Simulation summary

When SbSeCl (space group P6$_3$mc) is calculated with evGW0@r²SCAN, the calculated band gap is 1.7 eV. We ran r²SCAN+D3(BJ) on RuNbO$_4$ (space group P-42$_1$m) and found that its calculated band gap is 0.0 eV.